First-principles data

trigonal Ge6SiC in P3m1, phosphorus-on-germanium substitution (site 5 of 6), 1 in 24
functional: MACE-MPA-0 (machine-learned potential)
substitution energy: -0.39 eV

monoclinic AlAg in Pm, zinc-on-aluminum substitution (site 2 of 4), 1 in 16
functional: MACE-MPA-0 (machine-learned potential)
substitution energy: 0.07 eV

rhombohedral Li4Nb3Ti in R-3m, copper-on-lithium substitution (site 1 of 2), under -1% of biaxial strain in the (111) plane, 1 in 16
functional: PBE
remark: doubtful: it includes the strain energy of another functional's geometry
substitution energy: -0.99 eV

rhombohedral Al5Mo in R-3c, chromium-on-molybdenum substitution, 1 in 8
functional: PBE
substitution energy: 0.89 eV